{"compound": "Co8MnAl3Ga4", "space_group": "Pm-3m", "method": "HSE06", "remark": "doubtful: it includes the strain energy of another functional's geometry", "mixing energy relative to Co2MnGa and Co2AlGa in the Fm-3m structure [meV atom⁻¹]": -26.62}
{"compound": "Co8Mn3AlGa4", "space_group": "#221", "method": "HSEsol", "remark": "doubtful: it includes the strain energy of another functional's geometry", "mixing energy relative to Co2MnGa and Co2AlGa in the Fm-3m structure [meV atom⁻¹]": -6.622}